At the PBEsol level, the point defect V$_{Ge}^{×}$ (site 1 of 2) in Ge$_{2}$N$_{4}$Si [P2$_{1}$/m, no. 11] (28 atoms per supercell, pure elements as reference) shows a formation enthalpy of 9.44 eV.
According to PBEsol, the point defect Sb$_{Mg}^{×}$ (10-fold site) in AlMg$_{4}$Sb [R-3m, no. 166] (24 atoms per supercell, pure elements as reference) (remark: doubtful) has a formation enthalpy of 0.21 eV.
According to LAK, the point defect H$_{i}^{×}$ in ordered Si$_{0.5}$Ge$_{0.5}$ [R-3m, no. 166] (52-atom supercell, Ge-rich conditions) (remark: doubtful: it includes the strain energy of another functional's geometry) has a formation enthalpy of 1.74 eV.
At the r²SCAN+rVV10 level, the point defect V$_{O}^{×}$ in H$_{2}$NiO$_{2}$ [P-3m1, no. 164] (45 atoms per supercell, pure elements as reference) shows a formation enthalpy of 3.66 eV.
At the PBE level, the point defect V$_{Sb}^{×}$ (next to 4 In) in Al$_{2}$As$_{3}$In$_{4}$Sb$_{3}$ [P1, no. 1] (24 atoms per supercell, pure elements as reference) shows a formation enthalpy of 1.60 eV.
According to r2SCAN, a neutral Se vacancy in stannite Cu2CdGeSe4 [I-42m] (32-atom cell, from the pure elements) has a formation enthalpy of 2.00 eV.
According to PBEsol, the point defect V$_{O}^{×}$ in rosiaite-type strontium metaantimonate (27 atoms per supercell, pure elements as reference) has a formation enthalpy of 3.69 eV.
At the rev-vdW-DF2 level, the point defect Hf$_{Cu}^{×}$ in C11b CuHf$_{2}$ (Cu-rich chemical potentials, 27 atoms per supercell, biaxial ε$_{∥}$ = -0.8% in (001)) (remark: doubtful: it includes the strain energy of another functional's geometry) shows a formation enthalpy of 3.09 eV.